amorphous In-Ga-Zn oxide (In:Ga:Zn = 1:2:1), hydroxyl's H at interstitial H (charge -1; with two electrons trapped on metals) by HSE06 on r2SCAN geometries (remark: such values missed their lab check, which had only other elements; a learned potential made the glass; some sites may ionize in a larger cell; most sites include a lasting rearrangement of the glass; most sites are probably less stable than at charge +1) → ²H nuclear quadrupole coupling constant C_Q for H on O coordinated to 2 In and 1 Ga (mean absolute value, 5 sites) 0.249 MHz
amorphous In-Zn oxide (In:Zn = 2:1), hydroxyl's H at interstitial H (charge +1) by LAK on r2SCAN geometries (remark: such values missed their lab check, which had only other elements; a learned potential made the glass; some sites aren't minima in HSE06; some sites include a lasting rearrangement of the glass) → mean absolute value of C_Q(H-2) over the 10 sites where its O neighbour is bonded to 3 In 0.239 MHz, ²H nuclear quadrupole coupling constant C_Q for H on O coordinated to 1 In and 1 Zn (mean absolute value, 3 sites) 0.266 MHz, ²H nuclear quadrupole coupling constant C_Q for H on O coordinated to 1 In and 2 Zn (mean absolute value, 4 sites) 0.243 MHz
a-GaZnO (Ga:Zn = 1:2), H on metal at an O vacancy holding two H (charge 0) by r²SCAN (remark: such values missed their lab check, which had only other elements; a learned potential made the glass; some sites include a lasting rearrangement of the glass) → ²H nuclear quadrupole coupling constant C_Q (mean absolute value, 14 sites) 0.066 MHz, ²H quadrupole coupling e²qQ/h (C_Q), smallest magnitude among 14 sites 0.042 MHz, ²H C_Q magnitude (max. of 14 sites) 0.100 MHz, ²H NQCC (C_Q) magnitude scatter (1σ, N = 14 sites) 0.018 MHz, ⟨abs(C_Q)⟩ of ²H over 6 sites bonded to 1 Ga and 1 Zn 0.077 MHz, average of abs(C_Q) for hydrogen-2 over the 5 sites where it is bound to 2 Zn 0.051 MHz
a-GaZnO (Ga:Zn = 1:5), H on metal at an O vacancy holding one H (charge -1; with two electrons trapped on metals) by r²SCAN (remark: such values missed their lab check, which had only other elements; a learned potential made the glass; some sites may ionize in a larger cell; some sites aren't minima in HSE06; most sites are probably less stable than at charge +1) → ²H nuclear quadrupole coupling constant C_Q (mean absolute value, 25 sites) 0.054 MHz, ²H quadrupole coupling e²qQ/h (C_Q), smallest magnitude among 25 sites 0.029 MHz, ²H C_Q magnitude (max. of 25 sites) 0.095 MHz, ²H NQCC (C_Q) magnitude scatter (1σ, N = 25 sites) 0.017 MHz, ⟨abs(C_Q)⟩ of ²H over 5 sites bonded to 1 Ga and 1 Zn 0.070 MHz, average of abs(C_Q) for hydrogen-2 over the 12 sites where it is bound to 2 Zn 0.055 MHz
non-crystalline In–Ga–Zn oxide with [In]:[Ga]:[Zn] = 2:1:1, hydroxyl's H at interstitial H (charge -1; with two electrons trapped on metals) by HSE06 on r2SCAN geometries (remark: such values missed their lab check, which had only other elements; a learned potential made the glass; most sites may ionize in a larger cell; some sites aren't minima in HSE06; most sites include a lasting rearrangement of the glass; most sites are probably less stable than at charge +1) → size of the quadrupole coupling C_Q of ²H (mean over the 4 sites where its O is bonded to 1 In, 1 Ga and 1 Zn) 0.262 MHz, ²H nuclear quadrupole coupling constant C_Q for H on O coordinated to 1 In and 2 Zn (mean absolute value, 4 sites) 0.215 MHz
amorphous InGaZnO4 (cooled at 3 K/ps), H on metal at an O vacancy holding one H (charge +1) by HSE06 on r2SCAN geometries (remark: such values missed their lab check, which had only other elements; a learned potential made the glass; some sites include a lasting rearrangement of the glass) → ⟨abs(C_Q)⟩ of ²H over 7 sites bonded to 1 In and 1 Zn 0.053 MHz
non-crystalline In–Ga–Zn oxide with [In]:[Ga]:[Zn] = 1:4:1, H on metal at an O vacancy holding two H (charge +2) by LAK on r2SCAN geometries (remark: such values missed their lab check, which had only other elements; a learned potential made the glass; some sites aren't minima in HSE06; some sites include a lasting rearrangement of the glass) → ²H nuclear quadrupole coupling constant C_Q (mean absolute value, 9 sites) 0.073 MHz, ²H quadrupole coupling e²qQ/h (C_Q), smallest magnitude among 9 sites 0.042 MHz, ²H C_Q magnitude (max. of 9 sites) 0.104 MHz, ²H NQCC (C_Q) magnitude scatter (1σ, N = 9 sites) 0.019 MHz, average of abs(C_Q) for hydrogen-2 over the 3 sites where it is bound to 1 Ga 0.078 MHz, average of abs(C_Q) for hydrogen-2 over the 3 sites where it is bound to 2 Ga 0.091 MHz